TlCaFeBr5 in C2/c was studied in r2SCAN+U+rVV10, where its mean local plus induced spin moment per Fe atom equals 4 μB. Within r2SCAN+rVV10, CsOsH2Br8 in No. 2 is found to have a mean local plus induced spin moment per Os atom of 3 μB. Within r2SCAN+U, Mn3TeO6 in No. 148 is found to have a mean local plus induced spin moment per Mn atom of 5 μB. NiCrV4O12 in No. 1 was studied in r2SCAN+U, where its mean local plus induced spin moment per Ni atom equals 2 μB and its mean local plus induced spin moment per Cr atom equals 3 μB. Within r2SCAN+U, Ti2VO5 in C2/c is found to have a mean local plus induced spin moment per V atom of 3 μB. Within r2SCAN+rVV10, NaCrSnSe4 in Pm is found to have a mean local plus induced spin moment per Cr atom of 3 μB. Within r2SCAN+U+rVV10, CsVI3 in P63/mmc is found to have a mean local plus induced spin moment per V atom of 3 μB. KMnF3 in No. 62 was studied in r2SCAN+U, where its mean local plus induced spin moment per Mn atom equals 5 μB. CrOBr in No. 59 was studied in r2SCAN+U+rVV10, where its mean local plus induced spin moment per Cr atom equals 3 μB. Within r²SCAN, FeTa4S8 in No. 194 is found to have a mean local plus induced spin moment per Fe atom of 3.31 μB. Mg2MnN3 in No. 36 was studied in r²SCAN, where its mean local plus induced spin moment per Mn atom equals 2 μB. Rb3Sc2TiTe6 in No. 12 was studied in r2SCAN+rVV10, where its mean local plus induced spin moment per Ti atom equals 1 μB. Within r2SCAN+U, defect antifluorite Li6CoO4 is found to have a mean local plus induced spin moment per Co atom of 3 μB. Within r²SCAN, Ag2RuF6 in No. 136 is found to have a mean local plus induced spin moment per Ru atom of 2 μB. Within r²SCAN, ZrCrFe in No. 12 is found to have a mean local plus induced spin moment per Fe atom of 1.65 μB. Within r2SCAN+U+rVV10, KBiMnBr6 in No. 163 is found to have a mean local plus induced spin moment per Mn atom of 5 μB.